Computed values

| crystal | symmetry | case | theory | vacuum work function [eV] |
|---|---|---|---|---|
| Fe₃NiSi | P2₁3 | (100) surface plane | r²SCAN | 4.42 |
| V3Ru4Si | R-3m | (10-11) surface | r²SCAN | 4.32 |